DFT results

With r²SCAN (VASP, relaxed, k points: 3), we obtain for phosphorus substituted for silicon at site 6 (next to 4 Ti and 3 Si) in atomic layer 1 of wide sample 4 of an amorphous Ti0.50Si0.50 contact on silicon an E_seg (bulk → site) of -0.84 eV, a change in electron barrier height (ΔΦ_B,n) of -0.008 eV and a dopant-induced volume change of 1.39 Å^3.
With HSE06 + spin-orbit coupling, we obtain for sample 1 of the junction between amorphous Ti0.50Si0.50 and the underlying Si with one B atom in an interstice of the film (site 3, coordination shell of 1 Ti and 3 Si) an E_seg (bulk → site) of -0.96 eV and a change in electron barrier height (ΔΦ_B,n) of -0.033 eV.
With HSE06 + spin-orbit coupling, we obtain for phosphorus replacing silicon at site 2 (surrounded by 2 Ge and 2 Si) in atomic layer 3 of sample 12 of an amorphous Ti0.50(Si,Ge)0.50 contact on Si0.5Ge0.5 an E_seg (bulk → site) of -0.68 eV and a change in electron barrier height (ΔΦ_B,n) of -0.910 eV.
Calculations on the boron dopant replacing germanium at site 3 of atomic plane 5 (coordinated by 1 Ge and 3 Si) at the interface between Si0.5Ge0.5 and amorphous Ti0.50(Si,Ge)0.50, sample 4 with r²SCAN (VASP, unrelaxed, k points: 4) yield an E_seg (bulk → site) of -0.2 eV and a change in electron barrier height (ΔΦ_B,n) of 0.756 eV.
With HSE06 (VASP, unrelaxed, k points: 2), we obtain for As for Ge in the film (site 7, with 8 Ti and 1 Si as neighbours) at a contact of amorphous Ti0.62(Si,Ge)0.38 on Si0.5Ge0.5, sample 1 an E_seg (bulk → site) of -1.46 eV and a change in electron barrier height (ΔΦ_B,n) of -0.001 eV.
With r²SCAN (our DFT code, on VASP's structure), we obtain for a-Ti0.50Si0.50/Si interface model 3 with As_Si in plane 4 (site 1, 4 Si in the first shell) an E_seg (bulk → site) of -0.05 eV and a change in electron barrier height (ΔΦ_B,n) of -0.287 eV.
Calculations on gallium replacing silicon at site 3 (surrounded by 2 Ti and 4 Si) in atomic plane 2 of sample 14 of an amorphous Ti0.50Si0.50 contact on silicon with HSE06 (VASP, unrelaxed, k points: 2) yield an E_seg (bulk → site) of -1.61 eV and a change in electron barrier height (ΔΦ_B,n) of 0.170 eV.
With r²SCAN (VASP, unrelaxed), we obtain for S for Ge in the film (site 3, with 4 Ti and 3 Si as neighbours) at a contact of amorphous Ti0.50(Si,Ge)0.50 on Si0.5Ge0.5, wide sample 3 an E_seg (bulk → site) of -1.51 eV and a change in electron barrier height (ΔΦ_B,n) of -0.021 eV.
With r²SCAN (VASP, relaxed), we obtain for Al for Si in plane 4 (site 1, with 4 Si as neighbours) at a contact of amorphous Ti0.50Si0.50 on Si, sample 14 an E_seg (bulk → site) of -0.67 eV, a change in electron barrier height (ΔΦ_B,n) of 0.546 eV and a dopant-induced volume change of -0.632 Å^3.
With HSE06 + spin-orbit coupling, we obtain for Al substituting for Ge in plane 3 at the interface of amorphous Ti0.33(Si,Ge)0.67 on Si0.5Ge0.5 (site 4, with 1 Ti, 1 Ge and 3 Si neighbors, sample 4) an E_seg (bulk → site) of -0.76 eV and a change in electron barrier height (ΔΦ_B,n) of 0.500 eV.
Calculations on Ga in place of Ge in the film of an a-Ti0.50(Si,Ge)0.50-on-Si0.5Ge0.5 contact (site 15 of wide sample 3, coordination 6 Ti + 1 Ge + 1 Si) with HSE06 + spin-orbit coupling yield an E_seg (bulk → site) of -0.42 eV and a change in electron barrier height (ΔΦ_B,n) of 0.018 eV.
Calculations on In_Si in the film at the a-Ti0.50Si0.50/Si interface (wide sample 6, site 10, coordination: 5 Ti, 3 Si) with r²SCAN (our DFT code, unrelaxed, k points: 3, spin orbit: False) yield an E_seg (bulk → site) of -0.33 eV and a change in electron barrier height (ΔΦ_B,n) of 0.001 eV.